Task: estimate the DFT (r2SCAN) result for In on Al's site in ScAl7N8 (Cm) (an ordered alloy, on the 2a site with 4 N neighbours at a mean 1.91 Å).
Answer: distance between In and its nearest neighbor N in the 0 charge state 2.08 Å, In displacement from the ideal lattice site, charge state 0 0.03 Å, distance between In and its nearest neighbor N in the -1 charge state 2.14 Å, In displacement from the ideal lattice site, charge state -1 0.18 Å, distance between In and its nearest neighbor N in the -2 charge state 2.20 Å and In displacement from the ideal lattice site, charge state -2 0.17 Å

Q: What does DFT (r2SCAN) give for In_Ta in anosovite-type Ta3N5 (Wyckoff position 8f, coordinated by 6 N at 2.09 Å on average) (remark: this charge state isn't settled)?
A: The distance between In and its nearest neighbor N in the +4 charge state is 2.05 Å, the In displacement from the ideal lattice site, charge state +4 is 0.20 Å, the distance between In and its nearest neighbor N in the -2 charge state is 2.05 Å and the In displacement from the ideal lattice site, charge state -2 is 0.09 Å.